Computed values

PBEsol on HSE06 geometries run on α-Al2O3, nearest-neighbor F_O–Cl_O pair, charge +1, spin 1/2, about C1 symmetry, nucleus: Cl with 4 Al at 2.17 to 2.30 Å, part of the defect, 3.86 Å from the atom with the most spin (remark: this charge is never the stable one) finished: ³⁵Cl nuclear quadrupole coupling constant e²qQ/h = 15.4 MHz, spin-up minus spin-down electron count in the atom's Voronoi cell = 0.026 electrons
r2SCAN on HSE06 geometries run on 4H-SiC (space group P63mc), Cl on C's site next to Ti on Si's site, 4H polytype, charge +1, spin 1, on the quasi-cubic site of C and the quasi-cubic site of Si, about Cs symmetry, nucleus: Cl with 3 Si at 2.24 to 2.57 Å and 1 Ti at 2.41 Å, part of the defect, 2.41 Å from the atom with the most spin (remark: the ground state is unsure) finished: ³⁵Cl nuclear quadrupole coupling constant e²qQ/h = 15.2 MHz, spin-up minus spin-down electron count in the atom's Voronoi cell = 0.056 electrons